Simulation summary

hydrogen-passivated (2×1) reconstruction of the germanium (001) surface, outside the reaction site, reaction GeCl4(g) → GeCl3* + Cl* (dissociative adsorption; GeCl3 goes to the Ge atom and Cl to the Sn atom) at the two atoms of one dimer (bare Ge and bare Sn), 2.56 nm² cell / rev-vdW-DF2//r²SCAN+rVV10 (remark: not checked against measurements) / adsorption energy before reaction (negative if bound): -0.43 eV / reaction energy (from the separated reactants to the product, at the best site found): -2.04 eV
HCO adsorbed on Rh(111) precovered with 9.9 F per nm², 1.01 nm² cell / rev-vdW-DF2 (remark: this method missed its lab check on clean surfaces; an adsorbed state may be short-lived) / change in adsorption energy from the clean surface (positive if weaker): 0.26 eV